DFT results

* K1 La1 O6 Sn2 (space group P4/mmm): GGA-PBEsol formation enthalpy -2.24 eV/atom
* C7H8O2Se (space group P-1): rVV10 formation enthalpy -0.23 eV/atom
* Ag4 S3 (space group I4_1/amd): PET-OMat-S (machine-learned potential) formation enthalpy 0.00 eV/atom
* Bi3 S4 (space group R-3m): r2SCAN+D3(BJ) formation enthalpy -0.38 eV/atom